Calculated properties

* TiMoWAl intermetallic (#99): rSCAN cell volume per atom 15.7 Å³ per atom